Calculated properties

Hf5N2 [C2/c] was studied in r²SCAN, where its bulk modulus equals 174 GPa.
Sc5Se2 [C2/c] was studied in r²SCAN, where its volume equals 22.0 Å³/atom.
Within r²SCAN, the (1 1 0) surface of MnFe3 [P4/mmm] is found to have a surface energy of 2.15 J/m2.
Within r2SCAN+rVV10, Ca2Ga2S5 [P-3m1] is found to have a net magnetic moment of 0.00 μB/atom.
CdZnGe2P4 [I-4] was studied in r2SCAN+rVV10, where its shear modulus equals 46 GPa and its Young's modulus equals 116 GPa.
Y4TiN4 [I4/m] was studied in r²SCAN, where its bulk modulus equals 138 GPa.
The (3 1 0) surface of spinel copper thiochromite was studied in r²SCAN, where its work function equals 5.75 eV.
Within r²SCAN, BaMn2Sn2 [I4/mmm] is found to have a net magnetic moment of 0.00 μB/atom.
Within rev-vdW-DF2, YAlSe3 [Cmc2_1] is found to have a net magnetic moment of 0.00 μB/atom.
Ruddlesden-Popper Ba2ZrO4 [I4/mmm] was studied in G0W0@r2SCAN, where its calculated excess of the least direct gap over the band gap by G0W0, before the exciton equals 0.18 eV.
lead metagermanate [R-3] was studied in r²SCAN, where its net magnetic moment equals 0.00 μB/atom.
Within r²SCAN, an interstitial O atom in Ta5Al3C [P6_3/mcm] is found to have a binding energy of one added O atom of 1.99 eV, a volume that one added O atom takes up of 6.4 Å³ and a change of the cell's net moment with one O atom added of 0.00 μB.
calcium metavanadate [C2/m] was studied in HSE06, where its calculated least direct gap equals 4.52 eV.
Within r²SCAN, the (2 1 0) surface of TiNbAs [Pnma] (remark: on (210), next to Nb) is found to have a barrier to splitting adsorbed CH4 in r2SCAN of 0.46 eV, a barrier to splitting gaseous CH4 in r2SCAN of 0.30 eV and a transition-state energy for splitting CH4 in r2SCAN of 0.30 eV.
The (1 1 0) surface of Bi11CrF36 [C2] was studied in r²SCAN, where its surface energy equals 0.43 J/m2.
The (11-23) surface of Cs2GeTe3O12 [R-3m] was studied in r²SCAN (remark: may be polar), where its surface energy equals 1.14 J/m2.
Within r2SCAN+rVV10, the (0001) surface of Mg3MoO6 [R3] is found to have a surface energy of 1.15 J/m2.
Within r2SCAN+rVV10, Hg3In2Te6 [C2] is found to have a volume of 34.8 Å³/atom.
Ca2CdS3 [Fdd2] was studied in r²SCAN, where its volume equals 29.1 Å³/atom.
Within r2SCAN+rVV10, orthorhombic MnSb2S4 is found to have a largest atomic moment of 4.25 μB, a magnetisation of 0.00 T and a lead of parallel spins over the best other order of -20 meV per magnetic atom.
Within r²SCAN, TbNi2Sb2 [P4/nmm] (remark: 4f moments left out) is found to have a net magnetic moment of 0.00 μB/atom.
VMoB2 [Amm2] was studied in r²SCAN, where its shear modulus equals 225 GPa and its Young's modulus equals 542 GPa.
The (111) surface of ZrSi2 [Cmcm] was studied in r²SCAN, where its surface energy equals 1.54 J/m2.
The (1 0 2) surface of LaSnO [P4/nmm] was studied in r²SCAN (remark: on (102), N next to La, H to La and O), where its barrier to splitting adsorbed NH3 in r2SCAN equals 0.82 eV and its transition-state energy for splitting NH3 in r2SCAN equals -0.039 eV.
Within HSE06, rubidium carbonate [P2_1/c] is found to have a calculated band gap of 5.60 eV.
Within r²SCAN, the (1 0 0) surface of Er6Cu16Al7 [Fm-3m] is found to have a surface energy of 1.59 J/m2.
A neutral Pt vacancy in PbPtS [P2_13] (platinum chemical potential at its upper limit) was studied in r²SCAN, where its formation energy equals 1.85 eV.
PrRhBr [P-3m1] was studied in r2SCAN+D4 (remark: 4f levels left out), where its calculated band gap equals 0.00 eV.
Gd2Al3 [R-3m] was studied in r²SCAN, where its bulk modulus equals 66 GPa.
The (1 0 1) surface of LiSrYS3 [Pnma] was studied in r²SCAN, where its surface energy equals 0.50 J/m2.
The (1 0 0) surface of FeNbTe3 [P2_1/m] was studied in r²SCAN, where its ionization energy equals 4.86 eV.
An O vacancy in orthorhombic perovskite NdLuO3 was studied in r2SCAN, against HSE06's band edges (remark: 4f levels left out), where its O vacancy's donor level below the conduction-band bottom equals 2.26 eV, its defect's deepest level, from the nearer band edge equals 3.02 eV and its defect's acceptor level, above the valence-band top equals 5.23 eV.